DFT results

tetragonal ordered Cd$_{0.2}$Zn$_{0.8}$Te (I$\bar{4}$) | r2SCAN+rVV10 | incompressibility: 50 GPa
OsS2 (Pnnm) | r2SCAN | incompressibility: 182 GPa